DFT results

Within HSE06 hybrid DFT, the (11-20) surface of CaHgBr2 (R-3m) (4.1 Å film) is found to have a calculated E_gap of 3.8 eV.

Within PET-MAD-S 1.6 (machine-learned potential), monoclinic KRb3Na2Ir2Br12 (Cm) is found to have a formation energy per atom of -1.5 eV atom⁻¹.

Within vdW-DF-C09, an Au-for-Ge substitution (Au_Ge) (6-fold site) in orthorhombic CaGe2O5 (1 of 8 replaced) (remark: doubtful: it includes the strain energy of another functional's geometry) is found to have a substitutional energy of 6.2 eV.

The (101) face of tetragonal SrCu4Sn2 (I4/mcm) (14.0-Å-thick slab) was studied in r2SCAN meta-GGA, where its vacuum work function equals 3.8 eV.

Within AM05, a neutral Si self-interstitial (Si_i) in tetragonal Ge4SiC (I-4m2) (supercell size: 30 atoms) is found to have an electronic density of states near the Fermi level (within about 0.4 eV) of 0.076 states/eV per atom.

The (100) surface of Si4CGe3 (I-42m) (10.5 Å film) was studied in r2SCAN+SOC, where its valence band maximum below the vacuum level equals 5.0 eV.

Within r2SCAN+D4, orthorhombic sodium aurate (NaAuO2) (Cmcm) is found to have a volume of 14 A^3/atom.

Within HSE06 hybrid DFT, the (0001) face of hexagonal MgAg3 (P6_3/mmc) (4.7-Å-thick slab) is found to have an electronic density of states near the Fermi level (within about 0.2 eV) of 0.281 states/eV per atom.

Within vdW-DF2, Hf substituting for Zr in Zr2V3Cr (R-3m) (1 in 8) (remark: doubtful: it includes the strain energy of another functional's geometry) is found to have a substitutional energy of -0.1 eV.

Within r2SCAN meta-GGA, a neutral C interstitial (C_i) in hexagonal Ni6InSn (P-6m2) (supercell size: 24 atoms) is found to have an electronic density of states near the Fermi level (within about 0.4 eV) of 0.686 states/eV per atom.

Within r2SCAN meta-GGA, a neutral B interstitial (B_i) in trigonal Zr3NiAuCuAl3 (P3) (supercell size: 27 atoms) is found to have an electronic density of states near the Fermi level (within about 0.4 eV) of 0.476 states/eV per atom.

tetragonal ordered FeGa0.2Al0.8 (P4/mmm) was studied in GGA-PBEsol, where its compression modulus equals 191 GPa.

A Hf-for-Nb substitution (Hf_Nb) in cubic Nb3In (Pm-3n) (1 of 24 replaced) was studied in HSE06 hybrid DFT (remark: doubtful: the cell isn't fully relaxed), where its substitutional energy equals -0.4 eV.

Within r2SCAN+rVV10, Li substituting for Al in Cu2Sb-type MnAlGe (P4/nmm) (1 in 8) is found to have an electronic density of states near the Fermi level (within about 0.4 eV) of 0.339 states/eV per atom, an electron spin polarization in an energy window around E_F of 10.75 %, a net μ_spin per cell of 17.46 μB and a maximum local spin moment of 2.471 μB.

Within GGA-PBEsol, CaRuAsF (P4/nmm) is found to have a volume of 16 A^3/atom.

Within GGA-PBEsol, In3GaTe4 (R-3m) is found to have a volume of 28 A^3/atom.